Calculated properties

BiCs₂F₆ (space group Fm3̄m, no. 225) by r2SCAN+SOC (remark: doubtful: it includes the strain energy of another functional's geometry) -> ΔH_f -2.5 eV/atom
Cu₂Au₃ (space group C2/m, no. 12) by r2SCAN+SOC (remark: doubtful: it includes the strain energy of another functional's geometry) -> ΔH_f 0.0 eV/atom
Ir₂Ba₂SO₃ (space group Pm, no. 6) by PBEsol -> ΔH_f -1.4 eV/atom
NbZrN₂ (space group P6₃mc, no. 186) by LDA (remark: doubtful: it includes the strain energy of another functional's geometry) -> ΔH_f -1.7 eV/atom
GaIrSc (space group P6̄2m, no. 189) by r2SCAN -> ΔH_f -0.9 eV/atom
NiIr₂Ti₃Si₃ (space group P6̄2m, no. 189) by r2SCAN+rVV10 -> ΔH_f -0.8 eV/atom
Hf2Ta6SiGe3 (space group C2) by r2SCAN-L (remark: doubtful: it includes the strain energy of another functional's geometry) -> ΔH_f -0.4 eV/atom
WNb₅Ta₄ (space group Amm2, no. 38) by r2SCAN -> ΔH_f 0.0 eV/atom